{"compound": "OsThBr", "space_group": "#164", "method": "PBEsol, harmonic", "lowest Γ-point optical phonon frequency (PBEsol, negative if imaginary) [cm⁻¹]": 48, "PBEsol maximum zone-center phonon frequency without the nonanalytic term [cm⁻¹]": 172, "lowest phonon frequency at cell-doubling q-points (PBEsol, negative if imaginary) [cm⁻¹]": 5, "most negative imaginary-mode wavenumber calculated with the PBEsol functional (0 if none) [cm⁻¹]": 0, "highest phonon frequency calculated with PBEsol [cm⁻¹]": 176, "⟨ωph⟩ from PBEsol [cm⁻¹]": 90}
{"compound": "Ni4CaNaAs4", "space_group": "#123", "system": "element: Ni", "method": "PBEsol, harmonic", "lowest Γ-point optical phonon frequency (PBEsol, negative if imaginary) [cm⁻¹]": 48, "PBEsol maximum zone-center phonon frequency without the nonanalytic term [cm⁻¹]": 254, "lowest phonon frequency at cell-doubling q-points (PBEsol, negative if imaginary) [cm⁻¹]": 33, "most negative imaginary-mode wavenumber calculated with the PBEsol functional (0 if none) [cm⁻¹]": 0, "highest phonon frequency calculated with PBEsol [cm⁻¹]": 254, "⟨ωph⟩ from PBEsol [cm⁻¹]": 166}
{"compound": "TaNaO3", "space_group": "#148", "method": "PBEsol, harmonic", "lowest Γ-point optical phonon frequency (PBEsol, negative if imaginary) [cm⁻¹]": 112, "PBEsol maximum zone-center phonon frequency without the nonanalytic term [cm⁻¹]": 780, "lowest phonon frequency at cell-doubling q-points (PBEsol, negative if imaginary) [cm⁻¹]": 45, "most negative imaginary-mode wavenumber calculated with the PBEsol functional (0 if none) [cm⁻¹]": 0, "highest phonon frequency calculated with PBEsol [cm⁻¹]": 791, "⟨ωph⟩ from PBEsol [cm⁻¹]": 344}
{"compound": "CdCsSb", "space_group": "#194", "system": "element: Cs", "method": "PBEsol, harmonic", "lowest Γ-point optical phonon frequency (PBEsol, negative if imaginary) [cm⁻¹]": 31, "PBEsol maximum zone-center phonon frequency without the nonanalytic term [cm⁻¹]": 160, "lowest phonon frequency at cell-doubling q-points (PBEsol, negative if imaginary) [cm⁻¹]": 19, "most negative imaginary-mode wavenumber calculated with the PBEsol functional (0 if none) [cm⁻¹]": 0, "highest phonon frequency calculated with PBEsol [cm⁻¹]": 168, "⟨ωph⟩ from PBEsol [cm⁻¹]": 78}